{"compound": "GaAlBP3", "space_group": "Cm", "method": "SCAN", "mean electron effective mass [electron masses]": 0.36}